cubic Al12AgAu3 (space group Im-3m)
functional: EAM (force field)
average volume per atom: 16.8 A^3/atom

trigonal CdZn2Te2Se (space group P3m1)
functional: PET-OMat-S+D3(BJ) (machine-learned potential)
average volume per atom: 28.3 A^3/atom